- LaCuOTe (No. 129), +4.5% [110]/[001] shear strain: DFT (PBE) mean distance to the nearest neighbour 2.534 Å, shortest distance from Cu to its first shell of neighbours 2.657 Å, longest distance from Cu to its first shell of neighbours 3.266 Å